* aqueous etch step in which HF breaks the Si-N bond of SiF$_2$-NH in silicon nitride modeled as the ring cluster SiF$_2$NH(SiH$_2$NH)$_3$, with 3 extra explicit water molecules and 1 M etchant, via an associative route: ωB97M-V/SMD//B3LYP-D4 (remark: this method missed its lab check) ΔG(separated reactants → reactant complex) at 25 °C 29.4 kJ/mol, ΔG at 25 °C from the separated reactants to the first transition state (Si–F bond formation with hydrogen transfer) 36.6 kJ/mol, ΔG of the first intermediate (adduct) vs. separated reactants at 25 °C -4.0 kJ/mol, G$_{rel}$ of the 2nd TS (H transfer, 25 °C, reference: reactants at infinite separation) 13.0 kJ/mol, Gibbs free energy change from the separated reactants to the second intermediate, an adduct, at 25 °C -13.8 kJ/mol, relative Gibbs energy of the third transition state (Si-O bond formation, 25 °C, separated reactants = 0) 11.1 kJ/mol
* the aqueous cleavage of the Si-O bond of Si(CH3)2(OH)-OSi(OH)3 (a cluster model of a low-k organosilicate) by F⁻ with NH4⁺, 3 further explicit waters, etchant at 1 mol/L, its parts already together, associative path: LC-ωPBE-D3(BJ)/SMD//B3LYP-D4 (remark: this method missed its lab check) ΔG(separated reactants → reactant complex) at 25 °C 7.4 kJ/mol, Gibbs energy of activation Δ‡G for TS1 measured from the isolated reactants (formation of the Si-F bond, 25 °C) 76.7 kJ/mol, Gibbs free energy of the intermediate (adduct) relative to the separated reactants at 25 °C 55.6 kJ/mol, Gibbs free energy of TS2 (Si–O bond cleavage with H transfer) relative to the separated reactants at 25 °C 75.2 kJ/mol, Gibbs free energy of the product complex relative to the separated reactants at 25 °C 37.3 kJ/mol